Simulation summary

1. InO₃Sc [R3c]: r2SCAN binding energy of a hydrogen-like donor 29.12 meV, orbital radius of a hydrogen-like donor 15.8 Å, static permittivity that screens a point charge 15.5
2. alpha-GaLiO₂: r2SCAN binding energy of a hydrogen-like donor 34.85 meV, orbital radius of a hydrogen-like donor 13.4 Å, static permittivity that screens a point charge 15.3
3. BaGaInO₄ [Pnma]: r2SCAN+rVV10 binding energy of a hydrogen-like donor 13.62 meV, orbital radius of a hydrogen-like donor 28.1 Å, static permittivity that screens a point charge 18.9
4. AsGaOSr [P6₃mc]: r2SCAN binding energy of a hydrogen-like donor 16.85 meV, orbital radius of a hydrogen-like donor 33.3 Å, static permittivity that screens a point charge 12.2
5. zincite (OZn): r2SCAN binding energy of a hydrogen-like donor 36.51 meV, orbital radius of a hydrogen-like donor 21.6 Å, static permittivity that screens a point charge 9.1
6. GaHO₂ [Cmc2₁]: r2SCAN binding energy of a hydrogen-like donor 71.52 meV, orbital radius of a hydrogen-like donor 10.9 Å, static permittivity that screens a point charge 9.2
7. BiBrCdO₂ [P2₁/m]: r2SCAN+rVV10 binding energy of a hydrogen-like donor 50.77 meV, orbital radius of a hydrogen-like donor 10.2 Å, static permittivity that screens a point charge 14.1
8. otavite (CCdO₃): r2SCAN binding energy of a hydrogen-like donor 161.93 meV, orbital radius of a hydrogen-like donor 5.0 Å, static permittivity that screens a point charge 9.7
9. Al₄LiNO₆Ra [P6₃mc]: r2SCAN binding energy of a hydrogen-like donor 54.38 meV, orbital radius of a hydrogen-like donor 11.5 Å, static permittivity that screens a point charge 11.7
10. Lu5ScGa10O24 [I-4c2]: r2SCAN binding energy of a hydrogen-like donor 29.23 meV, orbital radius of a hydrogen-like donor 17.0 Å, static permittivity that screens a point charge 14.4
11. AlGaO₃ [R-3]: r2SCAN binding energy of a hydrogen-like donor 43.52 meV, orbital radius of a hydrogen-like donor 13.9 Å, static permittivity that screens a point charge 11.8
12. pseudowollastonite (CaSiO3) [C2/c]: r2SCAN binding energy of a hydrogen-like donor 132.37 meV, orbital radius of a hydrogen-like donor 6.4 Å, static permittivity that screens a point charge 9.1
13. Be₈Na₅O₁₁Rb [P-1]: r2SCAN binding energy of a hydrogen-like donor 190.88 meV, orbital radius of a hydrogen-like donor 5.0 Å, static permittivity that screens a point charge 8.5
14. Ge₄Mg₃O₁₈TeZn₄ [P3]: r2SCAN binding energy of a hydrogen-like donor 34.35 meV, orbital radius of a hydrogen-like donor 16.8 Å, static permittivity that screens a point charge 12.3
15. spinel O₄Sc₂Zn: r2SCAN binding energy of a hydrogen-like donor 36.06 meV, orbital radius of a hydrogen-like donor 12.7 Å, static permittivity that screens a point charge 15.5
16. AlGa₁₅H₁₆O₃₂ [Pm]: r2SCAN binding energy of a hydrogen-like donor 57.08 meV, orbital radius of a hydrogen-like donor 12.7 Å, static permittivity that screens a point charge 9.9
17. GeLi₂O₃ [C2/m]: r2SCAN binding energy of a hydrogen-like donor 55.85 meV, orbital radius of a hydrogen-like donor 9.3 Å, static permittivity that screens a point charge 13.8